r2SCAN meta-GGA predicts that ScRh₅ (Cmmm) has a bulk modulus of 224 GPa.
r2SCAN meta-GGA gives 119Sn Mössbauer spectroscopy of tin(II) phosphate (Sn₃(PO₄)₂) (C2/c) a mean isomer shift against CaSnO3 or SnO2 of 3.61 mm/s.
r2SCAN meta-GGA gives DyIrIn (P-62m) a resistivity times mean free path along worst axis of 30.3 ×10⁻¹⁶ Ω m².
r2SCAN+rVV10 predicts that C32H24N2O2 (C2) has an energy above hull of 196 meV/atom, a cohesive energy of 5.34 eV/atom and a density of 1.34 g/cm³.
r2SCAN meta-GGA gives CaZnSi₃O₈ (P1̄) an energy above hull of 4 meV/atom, a cohesive energy of 6.01 eV/atom and a density of 3.13 g/cm³.
r2SCAN meta-GGA predicts that ScRhPtIn (I-4m2) has a reflectance (450 nm) of 43 %, a reflectance (550 nm) of 50 %, a reflectance (633 nm) of 56 % and a reflectance (650 nm) of 58 %.
r2SCAN+U predicts that MnFe₇(PO₄)₈ (Pm) has an electron density of states mass of 4.7 m_e, an effective density of conduction states at 300 K of 2.6e+20 per cm³, a distance to the next conduction band of its spin of 0.62 eV, a distance to the conduction bottom of the other spin of 0.67 eV, a hole mass of 24 m_e and a hole density of states mass of 6.3 m_e.
HSE06 hybrid DFT predicts that Gd₅As₂O₁₀Cl (C2/m) has a calculated least direct gap of 4.48 eV.